Computed values

r2SCAN on HSE06 geometries predicts that interstitial Ta in beta-Si3N4 (P63/m) (charge +2, spin 3/2, about S6 symmetry, nucleus: N with 3 Si at 1.77 to 1.79 Å and 1 Ta at 2.37 Å, 2.37 Å from the atom with the most spin, mean of 6 alike) (remark: in a test radical the isotropic part was over 25% off the all-electron value) has an isotropic ¹⁴N hyperfine coupling a of 0.24 MHz and an axial ¹⁴N hyperfine coupling b (A∥ = a + 2b) of -0.17 MHz.